DFT results

Compound & Case & Functional & Remark & Result \\
\hline
a-InGaZnO4 (cooling rate 3 K/ps) & In atom (neighbours O at 2.13, 2.16, 2.16, 2.17, 2.25 and 2.27 Å; nearest metal Zn at 3.00 Å; 2.47 Å from the defect) at interstitial H (charge +1; as a hydroxyl; nearest metals Zn at 2.3 Å, Ga at 2.4 Å, In at 2.5 Å, In at 2.8 Å and Zn at 3.0 Å) & HSE06 on r2SCAN geometries & such values missed their lab check, which had only other elements; a learned potential made the glass; includes a lasting rearrangement of the glass & nuclear quadrupole interaction constant C_Q(¹¹⁵In) -147 MHz; asymmetry parameter η of the electric field gradient tensor 0.51 \\
OH-terminated α-cristobalite SiO2(101) bearing 4.9 single Si–OH groups per square nanometer & C atom (in a molecule with no bond to the surface; bonded to 2 H, N and C) of intact adsorbed (3-aminopropyl)triethoxysilane, adsorbed at an areal density of 0.61/nm² & PBEsol ΔSCF on r2SCAN+rVV10 geometries & not checked against measurements & core-level C 1s binding-energy shift (relative to C bonded to 2 H, N and C in gaseous APTES) 0.52 eV \\